Calculated properties

formula & system & method & remark & result \\
\hline
free-standing (100) slab of tetragonal (P42/nmc) HfO₂ with 10 cation layers & indices based on a 3.6 × 3.6 × 5.2 Å unit cell, bare surfaces & r2SCAN+rVV10 & not checked against measurements; it may have no barrier to the lower form; only metastable & d_1,2 (cation layers numbered from the surface, mean of both surfaces) 1.507 Å; d_2,3 (cation layers numbered from the surface, mean of both surfaces) 1.941 Å; d_3,4 (cation layers numbered from the surface, mean of both surfaces) 1.743 Å; d_4,5 (cation layers numbered from the surface, mean of both surfaces) 1.800 Å; d_5,6 (cation layers numbered from the surface, mean of both surfaces) 1.780 Å \\
slab model of the monoclinic ZrO₂ (100) surface (P21/c, free-standing, 6 cation layers) & with 2 adsorbed NH₃ per face in a 28 Å² surface unit cell & r2SCAN+rVV10 & not checked against measurements & d_1,2 (cation layers numbered from the surface, mean of both surfaces) 2.231 Å; d_2,3 (cation layers numbered from the surface, mean of both surfaces) 2.806 Å; d_3,4 (cation layers numbered from the surface, mean of both surfaces) 2.256 Å \\
freestanding (011)-oriented Hf₀.₅Zr₀.₅O₂ thin film 8 cation layers thick, cut from the ferroelectric orthorhombic Pca2_1 phase & P_s along c, interleaved Hf and Zr atomic layers, H⁺(ads) on the negative surface and NH₂⁻(ads) on the positive, 1 each per 37 Å² cell & r2SCAN+rVV10 & not checked against measurements & distance between cation planes 1 and 2, counting from the positively polarised side 1.379 Å; distance between cation planes 2 and 3, counting from the positively polarised side 1.984 Å; distance between cation planes 3 and 4, counting from the positively polarised side 1.720 Å; distance between cation planes 4 and 5, counting from the positively polarised side 1.842 Å; distance between cation planes 5 and 6, counting from the positively polarised side 1.736 Å; distance between cation planes 6 and 7, counting from the positively polarised side 1.877 Å \\